LaAu (P6$_3$/mmc, hexagonal) | DFT (LDA) (remark: doubtful: it relaxed to a cell whose proportions differ from the given one's by over 8%) | density of electronic states g(E) within roughly 0.2 eV on either side of the Fermi level 1.015 states/eV per atom | average electron speed at the Fermi level 2.533 10⁵ m/s
IrPtAg3Al5 (P4mm) | DFT-PBEsol | density of electronic states g(E) within roughly 0.2 eV on either side of the Fermi level 0.306 states/eV per atom
Ni$_3$Au (P6$_3$/mmc, hexagonal), on the lattice of Ni3In | PBEsol+SOC | density of electronic states g(E) within roughly 0.2 eV on either side of the Fermi level 1.877 states/eV per atom | maximum local spin moment 0.521 Bohr magnetons | maximum on-site orbital magnetic moment (absolute value) 0.037 Bohr magnetons
ZrTlAl2 (P4/mmm) | DFT-r2SCAN | density of electronic states g(E) within roughly 0.2 eV on either side of the Fermi level 0.522 states/eV per atom | modulus of rigidity (Hill average) 31.37 GPa | polycrystalline Young's modulus (Hill) 84.47 GPa | C11 124.4 GPa | C12 102.2 GPa | C13 58.22 GPa
TiV2CrN4 (Cmmm) | DFT-HSE06 (remark: doubtful) | density of electronic states g(E) within roughly 0.2 eV on either side of the Fermi level 0.091 states/eV per atom | spin polarization P close to the Fermi level 26.17 % | maximum local spin moment 2.542 Bohr magnetons
Sr2CdGeN (P21/m) | DFT-HSE06 | density of electronic states g(E) within roughly 0.2 eV on either side of the Fermi level 0.359 states/eV per atom | modulus of rigidity (Hill average) 28.37 GPa | polycrystalline Young's modulus (Hill) 70.77 GPa | Poisson's ratio from the Hill-averaged bulk and shear moduli 0.247 | longitudinal sound velocity v$_l$ (polycrystalline) 4.135 km s⁻¹ | transverse acoustic velocity v$_T$ in polycrystalline form 2.396 km s⁻¹
Ti$_5$Ir (Cmmm, orthorhombic) | r2SCAN+D3(BJ)-ATM | density of electronic states g(E) within roughly 0.2 eV on either side of the Fermi level 1.457 states/eV per atom | relative energy vs. the C2/m polymorph 10.37 meV per atom
Mo$_2$VSi$_2$ (P4/mbm, tetragonal), -1.2% biaxial strain in the (001) plane | DFT-r2SCAN | density of electronic states g(E) within roughly 0.2 eV on either side of the Fermi level 0.732 states/eV per atom | E$_{strained}$ − E$_{unstrained}$ 4.042 meV per atom | mean in-plane stress (negative in compression) -3.944 GPa
NiAgCuAl (Pmmm) | SCAN | density of electronic states g(E) within roughly 0.2 eV on either side of the Fermi level 0.408 states/eV per atom | average electron speed at the Fermi level 6.131 10⁵ m/s
TiCoCu (I4mm), at 7.5 GPa | MS-B86bl | density of electronic states g(E) within roughly 0.2 eV on either side of the Fermi level 0.601 states/eV per atom | average electron speed at the Fermi level 2.687 10⁵ m/s | spin polarization P close to the Fermi level -45.59 % | maximum local spin moment 0.939 Bohr magnetons
IrRhSi$_2$ (P2$_1$/m, monoclinic), +0.5% biaxial strain in the (010) plane | DFT-r2SCAN (remark: doubtful: the average over energy may be far from the value at the Fermi level itself, and can even change the other way) | density of electronic states g(E) within roughly 0.2 eV on either side of the Fermi level 0.309 states/eV per atom
TiPtNiZn (I-4m2, tetragonal) | DFT-HSE06 | density of electronic states g(E) within roughly 0.2 eV on either side of the Fermi level 0.098 states/eV per atom